| formula | symmetry | functional | remark | enthalpy of formation [eV per atom] | experimental value |
|---|---|---|---|---|---|
| Tm₂Co₃PtSi₄ | P4̄m2 | PBE | - | -0.87 | - |
| Ru₂IrNi₂Al₅ | P4mm | PBEsol | - | -0.73 | - |
| Hg₃SnS₂Te₂ | P4/mmm | SCAN | doubtful: it includes the strain energy of another functional's geometry | -0.08 | - |
| TiPb₂TaO₆ | Pmm2 | r2SCAN | doubtful: it includes the strain energy of another functional's geometry | -2.47 | - |
| CuGaS2 | P63/mmc | MS2 | - | -0.37 | - |
| Ge₂Si₃C₃Sn₂ | R3m | r2SCAN | doubtful: it includes the strain energy of another functional's geometry | 0.37 | - |
| Rb2InVF6 | P-1 | PBE+U | - | -2.92 | - |
| TaCu | C2/m | PBE | doubtful: it includes the strain energy of another functional's geometry | 0.28 | - |
| CuAu-I ordered In₀.₅Ga₀.₅As | - | PBEsol | - | -0.24 | - |
| Sn₄C₃Ge | P3m1 | LDA | doubtful: it includes the strain energy of another functional's geometry | 0.79 | - |
| ordered SrHf₀.₅Ti₀.₅O₃ | P4/mmm | PBE | - | -3.25 | - |
| WTe2 | Pnma | r2SCAN | doubtful: it includes the strain energy of another functional's geometry | -0.10 | WTe2 (Pmn21): formation enthalpy = -38 kJ/mol, or -0.131 eV/atom (single crystal, 298.15 K, fluorine combustion calorimetry) |
| IrPtCuAl₃ | Pmmm | PET-OMAD-S (machine-learned potential) | - | -0.43 | - |
| ordered Sn₀.₅Si₀.₅O₂ | C222₁ | MACE-MPA-0 (machine-learned potential) | - | -2.22 | - |
| Ti₂NbVN₄ | R3m | RPBE | doubtful: it includes the strain energy of another functional's geometry | -1.15 | - |
| In₃Te₂S | P3̄m1 | PBEsol | - | -0.32 | - |
| Sr2SnZrO6 | Fm-3m | MACE-MPA-0 (machine-learned potential) | - | -2.87 | - |
| CdSnO₃ (cadmium metastannate) | R32 | PBE+D3 | - | -1.45 | - |
| NaBiS₂ (sodium bismuth sulfide) | Fdd2 | PET-MAD-S 1.6 (machine-learned potential) | - | -0.89 | - |
| BaPbZr2O6 | I-42m | revTPSS | doubtful: it includes the strain energy of another functional's geometry | -2.93 | - |
| Sn2GeSi3N8 | Pm | revPBE+D3(BJ) | doubtful: it includes the strain energy of another functional's geometry | -0.34 | - |
| ZrTiGe2 | Pmmn | MACE-MPA-0 (machine-learned potential) | - | -0.52 | - |
| CdNiTe₂ | R3̄m | PBE | doubtful: it includes the strain energy of another functional's geometry | -0.14 | - |
| Cr2AlF9 | Cmcm | PBE+U | - | -3.32 | - |